{"formula": "Au2Ga2Y", "sg": "No. 129", "case": "(100) facet, thickness t = 6.4 Å", "xc": "r²SCAN+SOC", "N(E) within ~0.2 eV of EF [states/eV per atom]": 0.623}
{"formula": "Fe2Ge2Th", "sg": "No. 139", "xc": "HSE03", "N(E) within ~0.2 eV of EF [states/eV per atom]": 0.472}
{"formula": "CdHg4S2Se3", "sg": "Imm2", "case": "(100) surface, 4.3 Å film", "xc": "LDA", "ionisation energy [eV]": 5.62}
{"formula": "Co3Fe2Mn3", "sg": "No. 25", "xc": "MACE-MPA-0 (machine-learned potential)", "volume [Å3/atom]": 10.8}
{"formula": "Br10CoY6", "sg": "No. 2", "case": "(010) facet, thickness t = 8.0 Å", "xc": "optB88-vdW", "remark": "doubtful: it includes the strain energy of another functional's geometry", "specific surface energy [J/m2]": 0.24}
{"formula": "CN3Nb2Ti2", "sg": "No. 123", "xc": "MACE-MPA-0 (machine-learned potential)", "softest optical mode frequency at q = 0 (negative if unstable) [cm⁻¹]": 101.7}
{"formula": "CsCu2Sc3Te6", "sg": "No. 12", "case": "neutral V_Sc (6-fold site), 36-atom supercell, referenced to the pure elements", "xc": "r²SCAN+D3(BJ)-ATM", "remark": "doubtful", "defect formation energy [eV]": 4.98}
{"formula": "Ga3In4P7", "sg": "No. 8", "case": "neutral V_Ga (site 2 of 3), 42-atom supercell, referenced to the pure elements", "xc": "PBEsol", "defect formation energy [eV]": 4.17}
{"formula": "BaScAuS3", "sg": "Cmcm", "xc": "PBEsol", "softest optical mode frequency at q = 0 (negative if unstable) [cm⁻¹]": -31.74}
{"formula": "AuCa2Ge2", "sg": "No. 12", "case": "(010) facet, thickness t = 4.4 Å", "xc": "optB88-vdW", "remark": "doubtful: it includes the strain energy of another functional's geometry", "specific surface energy [J/m2]": 1.05}
{"formula": "AlFe3V2", "case": "(101) film, thickness ≈ 11 Å, indexed as {310} in the underlying cubic cell, Ni substituted for the outermost Fe", "xc": "PBEsol", "remark": "doubtful", "theoretical band gap [eV]": 0.00}
{"formula": "Sr2CoReO6", "sg": "P21/c", "case": "Cl substituting for O (site 1 of 3), 1 in 24", "xc": "r²SCAN+rVV10", "remark": "not the ground state; doubtful: it includes the strain energy of another functional's geometry", "ΔE_sub [eV]": 2.86}
{"formula": "Cd4HgS3Se2", "sg": "No. 160", "xc": "HSE12s", "theoretical Eg^dir [eV]": 1.339}
{"formula": "Mg2PdSc", "sg": "No. 63", "case": "Zn_Mg, 1 in every 12 substituted", "xc": "PBEsol", "N(E) within ~0.4 eV of EF [states/eV per atom]": 0.627}
{"formula": "Co3Fe2Ge", "sg": "No. 164", "case": "(10-10) facet, thickness t = 13.8 Å", "xc": "PBEsol", "work function Φ [eV]": 4.39}
{"formula": "Cd2Mg2S3Te", "sg": "No. 156", "case": "(11-20) facet, thickness t = 6.3 Å", "xc": "LDA", "ionisation energy [eV]": 5.75}